DFT results

1. Mg3Ni5O8 in R-3m, No. 166, substitutional palladium impurity at the nickel site (site 1 of 3), 1/10 substitution: PBEsol (remark: not the ground state; doubtful: the moment doesn't fit the electron count, so bands are partly filled on this k-mesh) density of states within about 0.4 eV of the Fermi energy 0.164 states/eV per atom, spin polarization near EF -21.60 %, net spin magnetic moment per cell 15.73 Bohr magnetons, highest spin moment of any atom 1.558 Bohr magnetons
2. NbPd6Cu in P4/mmm, No. 123, neutral copper on the palladium site (next to 4 Cu and 8 Pd), calculated in a cell of 32 atoms: PBEsol density of states within about 0.4 eV of the Fermi energy 0.702 states/eV per atom